Simulation summary

Within r²SCAN, Fe1 Mn3 Te6 (P-31c) is found to have a formation energy from the elements of -0.3 eV/atom.